Calculated properties

## carbon, isolated sheet
GFN1-xTB (tight binding) results
mean in-plane stiffness (2D Young's modulus): 172.4 N/m

## galena (lead monosulfide), (001) facet, 11.8 Å thick film
DFT-LDA results
calculated electronic band gap: 1.1 eV
expt.: bulk PbS (cubic, Fm-3m): band gap = 0.41 eV (298 K)

## hcp Hf (P63/mmc), (10-10) surface, 10.9 Å film
GGA-PBE results
calculated electronic band gap: 0.0 eV
expt.: bulk Hf (hcp, P63/mmc): band gap = 0 eV (a metal, no gap)

## hexagonal TaCuS2 (P6_3mc, No. 186)
GGA-PBE results
density of electronic states g(E) within roughly 0.4 eV on either side of the Fermi level: 0.050 states/eV per atom

## Ge2Si (I4/mmm)
r²SCAN results
remark: doubtful: the k-mesh, or the interpolation on it, may be too coarse
density of electronic states g(E) within roughly 0.2 eV on either side of the Fermi level: 0.408 states/eV per atom
average Fermi velocity: 11.84 10⁵ m/s

## orthorhombic Hf3Si3P8 (Imm2, No. 44), neutral vacancy on the phosphorus sublattice (V_P) (site 3 of 4), 28-atom host supercell, chemical potentials taken from the elemental phases
PET-MAD-S 1.6 (machine-learned potential) results
ΔEf: 0.5 eV

## rhombohedral silver hydrogen difluoride (R-3m, No. 166)
HSE06@PBE results
calculated electronic band gap: 3.5 eV

## cadmium(II) telluride, (110) facet, 6.8 Å thick film
r²SCAN results
γ_surf: 0.3 J m⁻²